DFT results

When AlMe2Cl on the (110) face of bare W (associative (non-dissociative) adsorption at 0.88 nm⁻²) is calculated with r2SCAN+rVV10 (remark: at best metastable, as a reacted form is lower in r2SCAN+rVV10), the Bader charge on the adsorbate (net, positive for electron loss) is -0.02 e and the work function shift upon adsorption is -0.34 eV. When NH$_{3}$/Si(111):F, with each top-layer Si bonded to a single F (associative (non-dissociative) adsorption at 0.87 nm⁻²) is calculated with r2SCAN+rVV10 (remark: an idealized termination), the Bader charge on the adsorbate (net, positive for electron loss) is 0.09 e and the vacuum-level change caused by the adsorbate is -0.71 eV. When atomic F adsorbed on Ir(211) precovered with 14.6 F per nm² (1.09 nm² cell) is calculated with rev-vdW-DF2 (remark: the layer rearranges into a higher form than its reference, and a lower one may exist; the layer has a lower arrangement that the search missed), the Bader charge on the adsorbate (net) is -0.47 e, the adsorbate-induced work function change is 0.07 eV and the highest harmonic wavenumber of the adsorbate is 553 cm^-1. When CCHC adsorbed on Si-terminated HfSi(210) (axes b < c < a) is calculated with rev-vdW-DF2, the Bader charge on the adsorbate (net) is -2.61 e, the work function change upon adsorption at one adsorbate per 1.07 nm² is 0.18 eV and the highest harmonic wavenumber of the adsorbate is 2950 cm^-1. We ran rev-vdW-DF2 on CH$_{3}$* on I-precovered Ru(0001), 5.9 I nm⁻² (periodic surface cell of 1.02 square nanometres) and found that its Bader charge on the adsorbate (net) is -0.26 e, its adsorbate-induced work function change is 0.06 eV and its highest harmonic wavenumber of the adsorbate is 3041 cm^-1. When ZrCl4 adsorbed on bare α-quartz SiO2(0001), closed by siloxane bridges (coverage 0.70 per nm², intact) is calculated with r2SCAN+rVV10, the Bader charge on the adsorbate (net, positive for electron loss) is 0.02 e and the vacuum-level change caused by the adsorbate is 0.08 eV. We ran r2SCAN+rVV10 on C$_{2}$H$_{4}$ on clean AlN(10$\bar{1}$0) (associative (non-dissociative) adsorption at 1.08 nm⁻²) and found that its Bader charge on the adsorbate (net, positive for electron loss) is -0.46 e and its vacuum-level change caused by the adsorbate is 0.09 eV. We ran r2SCAN+rVV10 on O$_{3}$ on the Ge(100)-(2×1):H surface, one H on every dimer atom (associative (non-dissociative) adsorption at 0.78 nm⁻²) (remark: at best metastable, as a reacted form is lower in r2SCAN+rVV10; a bond of the surface opens) and found that its Bader charge on the adsorbate (net, positive for electron loss) is -1.32 e and its vacuum-level change caused by the adsorbate is 0.52 eV. We ran rev-vdW-DF2 on MoO$_{2}$(C$_{2}$H$_{4}$)Cl(ads) on Mo(110) and found that its Bader charge on the adsorbate (net) is -2.71 e, its work function change upon adsorption at one adsorbate per 1.12 nm² is -0.55 eV and its highest harmonic wavenumber of the adsorbate is 3009 cm^-1. When atomic C adsorbate/NiSi(111) (mixed Ni/Si termination) is calculated with rev-vdW-DF2 (remark: the surface itself rearranges), the Bader charge on the adsorbate (net) is -2.21 e, the work function change upon adsorption at one adsorbate per 1.16 nm² is -0.08 eV and the highest harmonic wavenumber of the adsorbate is 709 cm^-1. When SnEt4 adsorbed on hydroxylated α-Al2O3(0001), with 15.3 bridging OH per nm² (coverage 0.73 per nm², intact) is calculated with r2SCAN+rVV10, the Bader charge on the adsorbate (net, positive for electron loss) is 0.00 e and the vacuum-level change caused by the adsorbate is 0.00 eV. We ran rev-vdW-DF2 on AlCl adsorbed on Al-terminated θ-CuAl2(001) precovered with 15.7 Al per nm² (periodic surface cell of 1.46 square nanometres) (remark: the surface itself rearranges; an adsorbed state may be short-lived) and found that its Bader charge on the adsorbate (net) is 0.11 e, its adsorbate-induced work function change is 0.42 eV and its highest harmonic wavenumber of the adsorbate is 511 cm^-1.